According to PBEsol, diffusion of the Mo self-interstitial along the coincidence interface of tetragonal MoSi2(110) with N-terminated wurtzite AlN(000-1) (4:9 coincidence cell, rotation angle 0.1°, AlN strained by -2.8% and -3.1%) (remark: the same calculation in r2SCAN missed its lab check; an idealized interface; the defect's lowest form includes an antisite, and might come apart) has a defect segregation energy, E_seg, from the MoSi₂ bulk to the boundary (negative for attraction) of -6.86 eV.

At the DD-r²SCAN level, Zr at the Si position neighboring F at the O position in α-quartz SiO₂ (space group P3₂21, No. 154) (energetically preferred configuration in each charge state) (remark: not checked against measurements) shows a lowest principal value of the force dipole tensor at defect charge q = -1, Fermi level at the top of the valence band (positive when it dilates the crystal) of 1.9 eV, a P2 (principal elastic dipole components ordered P1 ≤ P2 ≤ P3, positive = expansive), q = -1, EF = E_VBM of 5.4 eV and a most positive principal value of the elastic dipole tensor for charge state -1, Fermi level pinned at the VBM (positive for an expansive defect) of 14.6 eV.

At the B3LYP-D4/C-PCM level, the third transition state in the aqueous cleavage of the W-O bond of WO2(OH)-OWO2OH (a cluster model of WO3) by HF2⁻ with NH4⁺ (3 further explicit waters, etchant at 1 mol/L, its parts already together, a path on which the metal first binds the new group; at this point: W-O breaks) (remark: the vibrations don't confirm a saddle) shows an absolute value of the imaginary frequency of 24 cm-1.

According to HSE06-D3(BJ)//r²SCAN+rVV10 with a CCSD(T) cluster correction, the etch step (*N)2(*NH)SiF + HCl(g) → (*N)(*NH)SiClF + *NH (HCl breaking the Si-N back bond (to *N)) on β-Si₃N₄(0001) with a mixed termination of 6.0 NH and 6.0 F per nm² (simulation box with 1.50 nm² in-plane area) (remark: r2SCAN+rVV10 missed its lab check on barriers; a higher saddle may lie on the way; the saddle covers only a later part of the step; the saddle covers only part of the step) has a reverse barrier height of 0.10 eV.

At the PBEsol on HSE06 geometries level, N at the O position neighboring Mg at the Hf position in o-HfO₂ (space group Pca2₁, No. 29) (charge +2, spin 1/2, on the O site with 3 Hf at a mean 2.10 Å, about C1 symmetry, nucleus: O with 4 Hf at 2.10 to 2.34 Å, 3.63 Å from the atom with the most spin) (remark: the electron may be partly the host's own) shows an isotropic part of the ¹⁷O hyperfine tensor of -3.01 MHz, an electron–nuclear dipolar coupling constant T for ¹⁷O (A∥ = A_iso + 2T) of -1.80 MHz, a ¹⁷O NQCC of 0.92 MHz and a Voronoi spin population of the atom of 0.011 electrons.

At the PBEsol on rescaled r²SCAN geometries level, a freestanding 0.39 nm (111) film of cubic Hf1 N1 (space group Fm3̄m, No. 225) (3 atomic planes, top and bottom surfaces terminated by hafnium) (remark: this method missed its lab check on elements' work functions) shows a WF of 4.62 eV.

According to r²SCAN ΔSCF, an In atom (neighbours O at 2.13, 2.15, 2.21, 2.22 and 2.28 Å; H at 1.93 Å; nearest metal Zn at 3.13 Å; 1.92 Å from the defect) at an O vacancy holding one H (charge +1; as H on metal; the missing O was bonded to 3 In; nearest metals In at 1.9 Å, In at 2.3 Å, In at 2.6 Å, Zn at 3.3 Å and Zn at 3.3 Å) in amorphous indium zinc oxide with an atomic In:Zn ratio of 1:1 (remark: not checked against measurements; a learned potential made the glass; includes a lasting rearrangement of the glass; without the cell's charged background, about 0.2 eV higher per unit of positive charge) has a XPS chemical shift ΔEb of the In 3d level relative to its mean in the defect-free film of -0.12 eV.

At the r2SCAN level, Au at the Zr position in tetragonal O4 Si1 Zr1 (space group I4₁/amd, No. 141) shows a Bader charge on Au for defect charge state q = +3 of 1.77 e, a Bader charge on Au for defect charge state q = +1 of 1.76 e, a Bader charge on Au for defect charge state q = 0 of 1.60 e, a Bader charge on Au for defect charge state q = -1 of 1.41 e, a Bader charge on Au for defect charge state q = -2 of 1.13 e and a Bader charge on Au for defect charge state q = -3 of 0.65 e.